- an O vacancy near the interface of amorphous Al2O3 on amorphous SiO2, 2.1 Å into the amorphous Al2O3 from interface 2, at a site bonded to 3 Al: TASK (remark: one site in one model; shallow levels aren't counted; includes a wider rearrangement of the stack; a lower structure may be missing) stable charge with the Fermi level at the VBM of amorphous Al2O3 2 e, stable charge with the Fermi level at the CBM of amorphous Al2O3 -2 e